DFT results

HSE06 ΔSCF run on Al₂O₃ on (0001)-oriented GaN, Al atom (bonded to 5 O at 1.82 to 2.05 Å; 2.2 Å from the defect's centre; 2.1 Å into the amorphous Al2O3 from the interface at the Ga face (0001) of GaN) at an O vacancy (charge 0; 1.1 Å into the amorphous Al2O3 from the interface at the Ga face (0001) of GaN) in a stack (remark: atoms' shifts narrowly missed their lab check; one small model of the interface; the glass has partly ordered; the frozen core made Al's shifts 12% off in test molecules) finished: XPS binding-energy shift of Al 2p from the same atom's defect-free value = -0.05 eV
ωB97M-V/C-PCM//B3LYP-D4 run on the aqueous cleavage of the Si-Ge bond of SiF3-Ge(SiH3)3 (a cluster model of SiGe) by HF, 3 further explicit waters, etchant at 1 mol/L, associative path (remark: this method missed its lab check; the change with temperature is unreliable; B3LYP-D4 and ωB97M-V disagree, so the saddle may be misplaced; ωB97M-V's barriers for Ge and SiGe are far above those from measured etch rates) finished: per-bond log10 TST rate (rate in s⁻¹) for 1 M etchant at T = 80 °C = -0.4
HSE06 run on 4H-carborundum, complex formed by a vanadium-on-Si substitution and a Be-on-Si substitution, 4H polytype, charge 0, spin 1/2, on the hexagonal site of Si and the quasi-cubic site of Si, about C1 symmetry, nucleus: Si with 4 C at 1.86 to 1.90 Å, 1.86 Å from the atom with the most spin, the highest in isotropic coupling's size of 3 such finished: spin density integrated over the atom's Voronoi cell = 0.007 electrons, l = 0 projected spin population in the atom's PAW sphere = -0.003 electrons, p-orbital spin population in the atom's PAW sphere = -0.004 electrons, d contribution to the site's PAW-sphere spin magnetisation = 0.010 electrons
RPBE//rev-vdW-DF2 run on reaction Cu(iPr-amd)* → Cu(CH3CH(CH3)NC(CH3)NC(CH3)CH3)* + H* on Al/Cu-terminated θ-CuAl2(101), iPr-amd: N,N'-diisopropylacetamidinate (remark: this method puts whole depositions too far uphill) finished: ΔrE for separately adsorbed species = 0.53 eV
TASK on r2SCAN+rVV10 geometries run on short-circuited Ir(111)/Hf₀.₅Zr₀.₅O₂(111)/Ir(111) capacitor with the film in the ferroelectric Pca2_1 phase, 6 cation planes thick, ordered alloy, fcc Ir strained to fit the film, abrupt single-domain model, polarization counted from cubic fluorite, with 1 O removed for each outermost cation at its top interface (remark: not checked against measurements; such voltages were far off in lab checks, mostly with the wrong sign) finished: (φn^top − φn^bottom)/e at zero displacement field = -0.77 V
r2SCAN+rVV10//rev-vdW-DF2 run on H₂O* → OH* + H* on Ir(111) precovered with 1.9 hfac nm⁻², 1.61 nm² cell, hfac: hexafluoroacetylacetonate (remark: the same calculation in rev-vdW-DF2 missed its lab check on clean surfaces' barriers; the layer rearranges into a higher form than its reference, and a lower one may exist; the clean surface's cell may differ in width) finished: coverage-induced shift of the transition-state energy from its clean-surface value, both relative to the gas phase = -0.19 eV
ωB97M-V//ωB97X-D3(BJ) run on Hf(CH₃O)₄ + CH₃ → Hf(CH₃O)₃(HCHO) + CH₄ (abstraction, gas phase) (remark: this method missed its lab check on transition metals' reaction enthalpies) finished: molar reaction enthalpy ΔrH at T = 298 K = -46.5 kJ mol⁻¹, reaction Gibbs energy ΔrG at 100 °C and 1 bar = -57.2 kJ mol⁻¹, reaction Gibbs energy ΔrG at 200 °C and 1 bar = -60.2 kJ mol⁻¹, reaction Gibbs energy ΔrG at 300 °C and 1 bar = -63.2 kJ mol⁻¹, reaction Gibbs energy ΔrG at 400 °C and 1 bar = -66.2 kJ mol⁻¹
ωB97M-V/SMD//B3LYP-D4 run on aqueous Ge–Si oxidation reaction between H₂SO₅ and the GeH(SiH₃)(OH)–SiH₃ molecular cluster model of SiGe, 3 further explicit waters, etchant at 1 mol/L, its parts already together, one-step oxidation (remark: this method missed its lab check) finished: ΔE_elec of the reactant complex vs. separated reactants = -49.6 kJ mol⁻¹, electronic energy of the transition state relative to the separated reactants (Ge-O forms, Si-O forms, Ge-Si breaks, O-O breaks and 3 H transfers) = 29.9 kJ/mol, electronic energy of the product complex relative to the isolated reactants = -510.4 kJ mol⁻¹
r2SCAN+rVV10 run on (2×1) Si(100) with one hydrogen atom chemisorbed on each atom of the surface dimers, etch step (*Si)2(*SiH)SiH + H2O2(g) → (*Si)(*SiH)SiH(OH) + *Si(OH) (H2O2 breaking the Si-Si back bond; doped with P; P in place of a subsurface Si, two bonds from the site), 1.18 nm² cell (remark: a state is metallic, and so sensitive to the k-mesh; for very heavy doping, and the dopant's effect is uncertain by about 0.1 eV) finished: outward surface dipole change per cell from before to after the step, with any gas-phase product removed = 0.16 e Å
r²SCAN run on a Si dangling bond (backed by one Ge, one O and one Si) near the interface of SiO2 on Si0.5Ge0.5(001) strained to Si, 0.7 Å into the Si0.5Ge0.5 from interface 2, total charge 0, reaction: Si• + HF → Si-F + H (remark: one path at one site in one model; the released atom ends up bonded, not free; an end point may not be fully relaxed; more than one step, with one saddle converged; not checked against measurements) finished: saddle-point energy relative to the neutral dangling bond and HF at infinite separation = 0.48 eV
LAK on r2SCAN geometries run on amorphous InZnO_x (In/Zn = 1/2), O atom (bonded to 3 In and 1 Zn; 3.28 Å from the defect) at an O vacancy (charge 0; the missing O was bonded to 3 Zn; nearest metals Zn at 1.5 Å, Zn at 1.7 Å, Zn at 1.7 Å, Zn at 2.9 Å and Zn at 3.2 Å) (remark: such values missed their lab check; a learned potential made the glass) finished: C_Q(¹⁷O) = -2.05 MHz
PBEsol run on a 4-atom Ni cluster on β-Si3N4(10-10) with 4.5 NH2 and 4.5 NH per nm², lowest form found, unreacted with the surface (remark: the same calculation in r2SCAN+rVV10 missed its lab check; an atom lies within the surface) finished: E/atom above the bulk metal = 2.09 eV, cluster binding energy per atom with respect to atoms in vacuum (> 0 if bound) = 3.37 eV